{"compound": "dissociation of gaseous C2HF⁺ into C2F and H⁺", "system": "parent molecule: fluoroacetylene", "method": "ωB97M-V//ωB97X-D3(BJ)", "remark": "not checked against measurements", "dissociation energy D_0 [eV]": 8.12}
{"compound": "aqueous equilibrium [MnF3(H2O)3]⁻ + F⁻ ⇌ [MnF4]²⁻ + 3 H2O", "method": "ωB97M-V/C-PCM//B3LYP-D4 with no outer waters", "remark": "the same calculation in ωB97M-V/SMD missed its lab check", "log stability constant (log₁₀ K) at 25 °C": 11.1}
{"compound": "inward hydrogen diffusion at IrSi(011) (Si-terminated)", "system": "axes b < a < c, 1.3 H atoms/nm², from its most stable site on the surface to that up to 2.15 Å deep", "method": "r2SCAN+rVV10 on rescaled rev-vdW-DF2 geometries", "remark": "not checked against measurements", "effective barrier for the overall process, ZPE not included [eV]": 1.48}
{"compound": "initially unmodified, bare monoclinic HfO2(-111) in which 0.8 O per square nanometre have each given way to 2 F", "system": "A = 1.31 nm² per surface cell", "method": "r2SCAN+rVV10", "vacuum-referenced valence-band maximum (VBM) of the slab [eV]": -6.90, "conduction band minimum of the slab relative to vacuum [eV]": -2.41}
{"compound": "rutile titanium dioxide", "system": "copper substituting for titanium (Cu_{Ti}), charge 0, spin 3/2, about C1 symmetry, nucleus: Cu with 6 O at 1.96 to 1.99 Å, part of the defect and with the most spin", "method": "PBEsol on HSE06 geometries", "remark": "transition-metal guests' couplings missed their lab check; a lower, rearranged state exists; much of the isotropic part may be the PAW potential's error; the orbital term is left out, and may be large", "copper-63 isotropic hyperfine parameter [MHz]": -119}
{"compound": "overlayer of NO on Si-terminated TaSi2(10-12)", "system": "lateral cell area: 1.53 nm²", "method": "optB88-vdW//rev-vdW-DF2", "remark": "not checked against measurements; the surface itself rearranges; at best metastable in rev-vdW-DF2; a forced packing, past saturation", "average adsorption energy per adsorbate at a coverage of 10.5 nm⁻² (negative if bound) [eV]": -1.89}
{"compound": "gaseous TaCl4(NH2)⁻", "system": "doublet, anion of: amidotetrachlorotantalum", "method": "ωB97X-D3(BJ)", "shortest center-to-ligand Ta-Cl distance [Å]": 2.357, "longest Ta(center)–Cl(ligand) distance [Å]": 2.424, "r(Ta-N) [Å]": 1.961, "Cl-Ta-Cl bond angle (min.) [°]": 91, "largest ∠Cl–Ta–Cl [°]": 175, "narrowest Cl–Ta–N angle [°]": 87}
{"compound": "the transition state of the gas-phase ligand exchange Rh(CH2CHCHCH2)Cp + Al(CH3)3 → Rh(CH2CHCHCH2)(CH3) + Al(CH3)2Cp", "system": "singlet path, step 1 of 2", "method": "ωB97X-D3(BJ)", "scissile Rh–C bond distance [Å]": 2.22, "Mayer bond order of the Rh–C bond broken in the reaction": 1.20, "scissile Al–C bond distance [Å]": 2.00, "Mayer bond order of the Al–C bond broken in the reaction": 0.92, "d(Rh–C) for the bond formed by the reaction [Å]": 2.74, "Rh-C MBO (bond formed on reaction)": 0.17}
{"compound": "OH adsorbed on the bare (111) facet of Ir", "system": "undissociated, 0.98 molecules/nm²", "method": "vdW-DF2", "remark": "the same calculation in r2SCAN+rVV10 missed its lab check", "adsorption energy E_ads (negative = exothermic) [eV]": -2.39}
{"compound": "CH3C(C)O adsorbed on Mo(321)", "method": "RPBE//rev-vdW-DF2", "remark": "the same calculation in rev-vdW-DF2 missed its lab check", "formation energy w.r.t. CH4(g) + H2O(g) + H2(g) [eV]": 2.38}
{"compound": "amorphous Ta2O5 with 4.7 OH per nm²", "system": "HfI4 adsorbed, 1.27 nm² cell, gas at 10 Pa", "method": "transition-state theory on r2SCAN+rVV10", "remark": "not checked against measurements; includes a surface proton's move; one patch of a glass that a learned potential made; the slab has a lower form", "log10 θeq of the intact molecule at 250 °C, neglecting reactions": 0.0}
{"compound": "the reaction AlBrI3* → AlBrI2* + I* on Al-terminated γ-TiAl(110)", "method": "rev-vdW-DF2", "remark": "this method missed its lab check", "barrier height from the adsorbed reactant to the transition state [eV]": 0.05}
{"compound": "polar orthorhombic (Pca21) HfO2 with Er on 6.25% of the cation sites and compensating vacancies on 1.56% of the O sites", "system": "(111) film, equibiaxial strain +2%, one SQS realization, cell contents Hf30Er2O63", "method": "DFT-LDA", "remark": "not checked against measurements", "mean static relative permittivity at constant strain": 23.9, "out-of-plane static relative permittivity of the film, strain-clamped": 22.6, "average ion-clamped dielectric constant ε∞": 5.08, "static relative permittivity εr along the long axis a at constant strain": 20.3, "ε22^S (static)": 25.5, "static dielectric tensor component ε33 at fixed strain, with 3 along the polar axis c": 25.8}
{"compound": "heavily indium-doped SiGe (F-43m, 1.5×10²¹ dopant atoms/cm³ on 6.25% of the silicon sites)", "system": "ordered-alloy model without spin-orbit coupling, periodic arrangement of neutral dopant atoms, undoped bulk r2SCAN cell dimensions", "method": "HSE06 on r2SCAN geometries", "remark": "not checked against measurements", "L-valley offset from the conduction band edge in the undoped material [eV]": 0.426}
{"compound": "O vacancy decorated with 2 H atoms near the amorphous Al2O3/amorphous InGaZn4O7 interface", "system": "z = 5.2 Å into amorphous Al2O3, with z = 0 at interface 1", "method": "HSE06 hybrid DFT", "remark": "one site in one model; a nearby site is lower; a lower state of another sort isn't counted; includes a wider rearrangement of the stack; a lower structure may be missing; not checked against measurements", "total binding energy with respect to 2 isolated H atoms (positive = stable), with the charge state held at +2 [eV]": 4.46, "total binding energy with respect to 2 isolated H atoms (positive = stable), Fermi level at the a-InGaZn4O7 conduction band edge [eV]": 4.46}
{"compound": "amorphous In-Ga-Zn oxide (In:Ga:Zn = 1:1:2)", "system": "O atom (bonded to 1 In, 1 Ga and 2 Zn at 1.86 to 2.21 Å), defect-free, quenched sample 6", "method": "LAK on r2SCAN geometries", "remark": "such values missed their lab check; a learned potential made the glass", "electric quadrupole coupling constant C_Q of the O-17 nucleus [MHz]": 3.24}